Computed values

[DFT-r2SCAN] Cu₄Ga (I4/m): compression modulus = 152 GPa
[r²SCAN+rVV10] α-mercuric chromate: compression modulus = 36 GPa
[r²SCAN+U] F₆MnNaRb₂ (I4/mmm): compression modulus = 47 GPa
[DFT-r2SCAN] CrOs (Pm-3m): compression modulus = 265 GPa